DFT results

amorphous SiO2 with 4.1 OH per nm², etch step (*O)SiF3 + HF(g) + NH3(g) → *OH + NH3(g) + SiF4(g) (HF breaking the last Si-O back bond, with NH3 as the proton's relay; once the site has reacted with 2 HF), at a site where one Si atom starts bonded to F at 1.57, F at 1.57, F at 1.57, O at 1.59 Å, 1.45 nm² cell by HSE06-D3(BJ)//r²SCAN+rVV10 (remark: r2SCAN+rVV10 missed its lab check on barriers; a higher saddle may lie on the way; a lower path may exist; one patch of a glass that a learned potential made; one site of one small amorphous model; the saddle covers only a later part of the step; the saddle may be that of another motion; the surface is metastable, as it has a lower form) → activation barrier (from the start of the path) 1.01 eV, overall barrier (largest rise from any state to a later one, desorption included) 1.78 eV